Within PBEsol, InY3S (Pm-3m) is found to have a Drude plasma energy (mean over directions) of 3.175 eV, a resistivity times mean free path, ρλ (mean over directions) of 23.58 10⁻¹⁶ Ω m², a Poisson's ratio (Hill average) of 0.258, a longitudinal speed of sound in a polycrystal of 4.952 km/s, a transverse speed of sound in a polycrystal of 2.829 km/s and an elastic Debye temperature of 313.9 K. Within PBEsol, InCu2 (Fd-3m) is found to have a Drude plasma energy (mean over directions) of 6.406 eV and a resistivity times mean free path, ρλ (mean over directions) of 12.24 10⁻¹⁶ Ω m². Within r2SCAN, SrCa3Cu (Pm-3m) (on the lattice of SrCa3Pt) is found to have a Drude plasma energy (mean over directions) of 3.246 eV and a resistivity times mean free path, ρλ (mean over directions) of 20.83 10⁻¹⁶ Ω m². Cd5Ba (P6/mmm) was studied in r2SCAN, where its Drude plasma energy (mean over directions) equals 5.044 eV, its Drude plasma energy (in the basal plane) equals 4.700 eV, its Drude plasma energy (along c) equals 5.670 eV, its resistivity times mean free path, ρλ (mean over directions) equals 16.28 10⁻¹⁶ Ω m², its resistivity times mean free path, ρλ (in the basal plane) equals 17.99 10⁻¹⁶ Ω m² and its resistivity times mean free path, ρλ (along c) equals 13.69 10⁻¹⁶ Ω m².